monoclinic Ti$_5$NbC$_6$ (titanium niobium carbide) (space group C2/m) by r²SCAN -> coherence length ξ of the defect-free superconductor calculated with the r2SCAN functional 5130 nm, defect-free London length λ$_L$ with the r2SCAN functional 49 nm, r2SCAN product λ⟨ω²⟩ of EPC constant and mean square phonon frequency 1019 meV², logarithmically averaged phonon energy ħω_log 45.3 meV
monoclinic Ti$_4$N$_3$ (titanium nitride) (space group P2/c) by r²SCAN -> coherence length ξ of the defect-free superconductor calculated with the r2SCAN functional 549 nm, defect-free London length λ$_L$ with the r2SCAN functional 76 nm, r2SCAN product λ⟨ω²⟩ of EPC constant and mean square phonon frequency 822 meV², logarithmically averaged phonon energy ħω_log 37.7 meV
Ho3Tm2S6 (space group C2/m) by r²SCAN -> coherence length ξ of the defect-free superconductor calculated with the r2SCAN functional 1650 nm, defect-free London length λ$_L$ with the r2SCAN functional 51 nm, r2SCAN product λ⟨ω²⟩ of EPC constant and mean square phonon frequency 180 meV², logarithmic average phonon frequency ω$_{log}$ in r2SCAN 15.5 meV
monoclinic intermetallic LaBi$_2$ (space group C2/m) by r²SCAN -> coherence length ξ of the defect-free superconductor calculated with the r2SCAN functional 2271 nm, defect-free London length λ$_L$ with the r2SCAN functional 51 nm, λ × mean-squared phonon energy 36 meV², logarithmic average phonon frequency ω$_{log}$ in r2SCAN 7.6 meV